First-principles data

Calculations on the gas-phase reaction Y(vinyl)3 → YH(vinyl)2 + C2H2 with transition-state theory on CCSD(T)//PBE0-D3(BJ) (remark: not checked against measurements; the saddle lies below the separated products) yield a log10 of the high-pressure-limit rate constant in s⁻¹ at 200 °C of -3.7, a log10 of the high-pressure-limit rate constant in s⁻¹ at 300 °C of -0.4 and a log10 of the high-pressure-limit rate constant in s⁻¹ at 400 °C of 1.7.

Calculations on polar Pca2₁ ZrO2 with cation-site fractions of 6.25% In and 6.25% Nb (stress-free, one quasi-random Zr28In2Nb2O64 cell) with LDA (remark: not checked against measurements) yield a B_H of 217 GPa and a modulus of rigidity (Hill average) of 106 GPa.

Calculations on Fe on the Si site in β-silicon nitride [P63/m] with DD-RSH-CAM (remark: a charge may not be stable; the carriers may be the host's own; this method missed its lab check) yield a most positive thermodynamically stable charge state of 2 e.

Calculations on SiHCH3(ads) → SiCH3(ads) + H(ads) on Ni-terminated δ-Ni2Si(100) (axes b < a < c) with harmonic transition-state theory on optB88-vdW//rev-vdW-DF2 (remark: the same calculation in rev-vdW-DF2 missed its lab check on barriers) yield a log10 of the forward rate constant in s⁻¹ at 200 °C of 10.4, a log10 of the forward rate constant in s⁻¹ at 300 °C of 10.9, a log10 of the forward rate constant in s⁻¹ at 400 °C of 11.3 and a log10(k_rev/s⁻¹) at 300 °C, per site at unit coverages of 11.4.